crystal & system & method & remark & isotropic ⁷⁵As hyperfine coupling a [MHz] & axial ⁷⁵As hyperfine coupling b (A∥ = a + 2b) [MHz] \\
\hline
zincblende GaAs & defect pair of the gallium vacancy and silicon substituting for gallium, charge -1, spin 1/2, about C1 symmetry, nucleus: As with 4 Ga at 2.45 to 2.47 Å, 4.09 Å from the atom with the most spin & PBEsol on HSE06 geometries & the isotropic part lacks core polarization; in a test radical the isotropic part was over 25% off the all-electron value & 14.6 & 12.2 \\